First-principles data

Crystal  Symmetry  Case  Theory  Result
tetragonal CuIn2SbSe2  I-4m2, tetragonal  -  PBEsol0  calculated electronic band gap 0.85 eV
orthorhombic Fe8Au  Immm, orthorhombic  antiferromagnetic order between adjacent (001) planes  DFT (PBEsol)  net spin moment 0.00 μB/atom
cubic Ni2InSn3  Pn-3m, cubic  -  PET-OMat-S (machine-learned potential)  mean atomic volume 20.4 Å^3/atom
tetragonal Sc3CoIn2  P4/mmm, tetragonal  external pressure of 15 GPa  DFT (PBEsol)  mean atomic volume 16.9 Å^3/atom